Calculated properties

[r2SCAN+D3(BJ)] AlBN2 (space group No. 25), at p = 4.5 GPa: longest center-to-vertex distance in the B coordination polyhedron = 1.541 Å, volumetric change = -9.595 %
[DFT-PBE] MoCo2B4 (space group No. 71): longest center-to-vertex distance in the B coordination polyhedron = 2.061 Å